Computed values

| Crystal | Method | net atoms-in-molecules (AIM) charge of the adsorbate [e] | Adsorption-induced work function shift Δφ for a surface area of 0.85 nm² per adsorbate [eV] | Highest harmonic wavenumber of the adsorbate [1/cm] |
|---|---|---|---|---|
| CH3CC adsorbed on Co(0001) | rev-vdW-DF2 | -0.77 | -0.48 | 3010 |